Compound & Symmetry & System & Functional & Remark & Result \\
\hline
monoclinic Ca$_2$MoO$_5$ & C2, No. 5 & (100) slab, 8.6 Å film & LAK & doubtful: it includes the strain energy of another functional's geometry & surface energy 1.13 J/m2 \\
rhombohedral Hf$_6$TiN$_7$ & R$\bar{3}$m, No. 166 & - & LDA & doubtful: it includes the strain energy of another functional's geometry & energy of formation -2.18 eV/atom \\